Calculated properties

[r2SCAN ΔSCF] a-InGaZnO₄ obtained at a quenching rate of 270 K ps⁻¹, Ga atom (neighbours O at 1.85, 1.87, 1.96 and 2.06 Å; H at 1.67 Å; nearest metal Zn at 2.82 Å; 1.67 Å from the defect) at interstitial H (charge -1; as H on metal; nearest metals Ga at 1.7 Å, Ga at 1.8 Å, Ga at 2.5 Å, In at 2.8 Å and Ga at 3.2 Å) (remark: not checked against measurements; a learned potential made the glass; usually not the lowest form at this charge; includes a lasting rearrangement of the glass; without the cell's charged background, about 0.2 eV higher per unit of positive charge): ΔBE(Ga 2p) relative to the Ga mean in the defect-free film = -0.60 eV